Computed values

1. In6AlAs6Bi (R3m): hybrid DFT (HSE06) (remark: doubtful: it includes the strain energy of another functional's geometry) formation energy from the elements -0.3 eV/atom
2. Mg₂Ge₃ (C2/m, #12): DFT (r2SCAN) atomic volume 19 A^3/atom
3. LaPtSbO6 (P312): DFT (LDA) (remark: doubtful: it includes the strain energy of another functional's geometry) formation energy from the elements -2.1 eV/atom
4. Kr (P6₃/mmc, #194), -1% [11̄00] uniaxial strain: rVV10 (remark: doubtful: two programs disagree under rVV10) harmonic mean of the directional hole effective masses 1.747 m_0
5. FeZnTi₂O₆ (R3, #146): hybrid DFT (HSE06) calculated band-gap energy 2.1 eV
6. Ta2Mo5 (C2/m): DFT (r2SCAN) formation energy from the elements -0.2 eV/atom
7. Co3SiTe4 (I-42m): DFT (r2SCAN) density of states within about 0.2 eV of the Fermi energy 1.054 states/eV per atom
8. In₂AlSe₄ (I4̄, #82), +1.5% biaxial strain parallel to (001), zero out-of-plane strain: MGGAC density of states within about 0.2 eV of the Fermi energy 0.352 states/eV per atom